Simulation summary

According to optB86b-vdW, GaPtMn (No. 194) (-1.6% equibiaxial strain in (0001)) has a density of states within about 0.2 eV of the Fermi energy of 0.622 states/eV per atom, a spin polarization P close to the Fermi level of -34.37 %, a maximum spin magnetic moment on a single atom of 3.275 μB, a total energy per atom referenced to zero strain of 9.134 meV/atom and a ⟨σ<sub>∥</sub>⟩ (tension positive) of -6.208 GPa.
According to WC, Cd<sub>2</sub>Ge (No. 225) has a density of states within about 0.2 eV of the Fermi energy of 0.255 states/eV per atom and a mean carrier speed at the Fermi energy of 9.309 10⁵ m/s.
At the LAK level, EuO (Fm-3m) (-0.5% uniaxial strain along [111]) (remark: doubtful) shows a density of states within about 0.2 eV of the Fermi energy of 0.421 states/eV per atom and a spin polarization P close to the Fermi level of 89.66 %.
At the BLYP level, MoHfN<sub>2</sub> (No. 187) shows a density of states within about 0.2 eV of the Fermi energy of 0.653 states/eV per atom.
At the LAK level, NbMo<sub>2</sub>CN<sub>2</sub> (No. 6) shows a density of states within about 0.2 eV of the Fermi energy of 0.378 states/eV per atom.
According to r2SCAN, AgRu (No. 123) has a density of states within about 0.2 eV of the Fermi energy of 1.296 states/eV per atom and a mean carrier speed at the Fermi energy of 3.861 10⁵ m/s.
According to vdW-DF-cx, WVS3Se (P3m1) has a density of states within about 0.2 eV of the Fermi energy of 0.323 states/eV per atom, a spin polarization P close to the Fermi level of -23.52 % and a maximum spin magnetic moment on a single atom of 0.681 μB.
At the r2SCAN+rVV10 level, face-centered cubic Sn shows a density of states within about 0.2 eV of the Fermi energy of 0.504 states/eV per atom.
According to r2SCAN, NbZrCN (No. 123) (-1.5% [001] uniaxial strain, lateral dimensions fixed) has a density of states within about 0.2 eV of the Fermi energy of 0.352 states/eV per atom, a mean carrier speed at the Fermi energy of 8.116 10⁵ m/s, a total energy per atom referenced to zero strain of 6.046 meV/atom and a stress along the uniaxial loading direction (positive for tension) of -10.97 GPa.
According to PBE, PtTi<sub>2</sub>ZrSi<sub>4</sub> (No. 6) (+3% [010] uniaxial strain, lateral dimensions fixed) has a density of states within about 0.2 eV of the Fermi energy of 0.466 states/eV per atom, a total energy per atom referenced to zero strain of 9.044 meV/atom and a stress along the uniaxial loading direction (positive for tension) of 6.141 GPa.
At the RPBE level, zinc blende SnGe (ε_[111] = +0.5%, uniaxial) shows a density of states within about 0.2 eV of the Fermi energy of 0.047 states/eV per atom.
According to rev-vdW-DF2, CdSe (No. 63) (remark: doubtful) has a density of states within about 0.2 eV of the Fermi energy of 0.059 states/eV per atom.
According to PBE, MoW (No. 65) (-1.5% equibiaxial strain in (001)) has a density of states within about 0.2 eV of the Fermi energy of 0.541 states/eV per atom, a mean carrier speed at the Fermi energy of 7.741 10⁵ m/s and a ⟨σ<sub>∥</sub>⟩ (tension positive) of -7.847 GPa.
According to revTPSS, TiLiTe<sub>2</sub> (No. 164) has a density of states within about 0.2 eV of the Fermi energy of 0.425 states/eV per atom, a mean carrier speed at the Fermi energy of 2.581 10⁵ m/s, a spin polarization P close to the Fermi level of 39.11 % and a maximum spin magnetic moment on a single atom of 0.747 μB.
According to r2SCAN+D3(BJ)-ATM, SnCu<sub>3</sub> (No. 194) (ε_[1-100] = +3%, uniaxial) has a density of states within about 0.2 eV of the Fermi energy of 0.266 states/eV per atom and a stress along the uniaxial loading direction (positive for tension) of 2.352 GPa.
According to SCAN, C15 Au<sub>2</sub>Na (under 10 GPa) (remark: doubtful) has a density of states within about 0.2 eV of the Fermi energy of 0.200 states/eV per atom.
According to rev-vdW-DF2, SnHgNP (No. 187) has a density of states within about 0.2 eV of the Fermi energy of 0.720 states/eV per atom and a mean carrier speed at the Fermi energy of 3.583 10⁵ m/s.
At the PBE level, ZrPtP2Cl2 (P2/m) shows a density of states within about 0.2 eV of the Fermi energy of 0.303 states/eV per atom.
According to PBE, FeB-type TiSi (+1.2% equibiaxial strain in (001)) (remark: doubtful) has a density of states within about 0.2 eV of the Fermi energy of 0.309 states/eV per atom.
At the LDA level, AlPbAsSe (No. 123) shows a density of states within about 0.2 eV of the Fermi energy of 0.242 states/eV per atom and a mean carrier speed at the Fermi energy of 9.741 10⁵ m/s.
At the PBE level, TiGe (No. 194) shows a density of states within about 0.2 eV of the Fermi energy of 0.307 states/eV per atom and a mean carrier speed at the Fermi energy of 3.103 10⁵ m/s.
At the r2SCAN level, PtCoSi<sub>2</sub> (No. 26) shows a density of states within about 0.2 eV of the Fermi energy of 0.194 states/eV per atom.
At the PW91 level, AgGaOS (Pmm2) (-3.6% biaxial strain in the (010) plane) shows a density of states within about 0.2 eV of the Fermi energy of 0.142 states/eV per atom, a total energy per atom referenced to zero strain of 21.68 meV/atom and a ⟨σ<sub>∥</sub>⟩ (tension positive) of -5.347 GPa.
At the LDA level, CuCd<sub>2</sub>MgO<sub>4</sub> (No. 156) shows a density of states within about 0.2 eV of the Fermi energy of 0.503 states/eV per atom and a maximum spin magnetic moment on a single atom of 0.000 μB.
According to PW91, GaIn<sub>2</sub>P<sub>2</sub>Sb (No. 107) (remark: doubtful) has a density of states within about 0.2 eV of the Fermi energy of 0.546 states/eV per atom.
At the PBEsol level, BiIn (No. 129) (ε_[001] = +1.2%, uniaxial) shows a density of states within about 0.2 eV of the Fermi energy of 0.265 states/eV per atom, a mean carrier speed at the Fermi energy of 6.737 10⁵ m/s, a total energy per atom referenced to zero strain of 0.087 meV/atom and a stress along the uniaxial loading direction (positive for tension) of 0.233 GPa.
According to r2SCAN, PtGe2 (I4/mmm) has a density of states within about 0.2 eV of the Fermi energy of 0.482 states/eV per atom, a mean carrier speed at the Fermi energy of 7.199 10⁵ m/s and a relative total energy (Pnnm phase taken as zero) of 466.2 meV/atom.
According to PBE, ReMoS3Se (P3m1) has a density of states within about 0.2 eV of the Fermi energy of 0.480 states/eV per atom, a spin polarization P close to the Fermi level of 22.97 % and a maximum spin magnetic moment on a single atom of 0.450 μB.
At the r2SCAN level, NbTa<sub>2</sub>Si<sub>6</sub> (No. 21) (-3% equibiaxial strain in (001)) shows a density of states within about 0.2 eV of the Fermi energy of 0.385 states/eV per atom, a total energy per atom referenced to zero strain of 38.51 meV/atom and a ⟨σ<sub>∥</sub>⟩ (tension positive) of -14.59 GPa.
At the revPBE level, LaTi3Si4 (Pm) shows a density of states within about 0.2 eV of the Fermi energy of 0.572 states/eV per atom.
At the PBE level, TiTaCAl (No. 160) (ε_[11-20] = +1.5%, uniaxial) shows a density of states within about 0.2 eV of the Fermi energy of 0.345 states/eV per atom, a mean carrier speed at the Fermi energy of 3.541 10⁵ m/s, a total energy per atom referenced to zero strain of 2.796 meV/atom and a stress along the uniaxial loading direction (positive for tension) of 3.937 GPa.
At the SCAN level, TiNbMo2 (Imm2) (-0.8% uniaxial strain along [100]) shows a density of states within about 0.2 eV of the Fermi energy of 0.805 states/eV per atom and a mean carrier speed at the Fermi energy of 4.409 10⁵ m/s.